Calculated properties

When the band of the O-H stretch of hydrogen-bonded OH bonded to Si (one mode per cell) at the reacting site after the step O-Ru(C5H5)* + H2O → O-Ru(OH)* + CpH (earlier: RuCp2 binds at O-H and loses Cp as CpH) on OH-terminated α-cristobalite SiO2(101) with 4.9 single Si-OH groups per nm² (1.6 nm² cell) is calculated with r²SCAN+rVV10 (remark: such values missed their lab check in r2SCAN+rVV10; the product may have lower forms), the harmonic wavenumber is 3307 1/cm and the harmonic frequency of the deuterated isotopologue (D replacing H) is 2417 1/cm.